Calculated properties

| Formula | Symmetry | System | Functional | Result |
|---|---|---|---|---|
| ordered Sn₀.₁Si₀.₃Ge₀.₆ | Cm | - | GFN1-xTB (tight binding) | calculated direct band gap 0.202 eV |
| WPtCu | I4mm | - | HSEsol | calculated band gap 0.00 eV |
| Ti₂NiAu | P4mm | biaxial ε∥ = -1.2%, (100) plane | hybrid DFT (HSE06) | cell volume per atom 14.9 Å³/atom |
| Ta₂Nb₂NiPd | P4mm | - | HISS | calculated band gap 0.00 eV |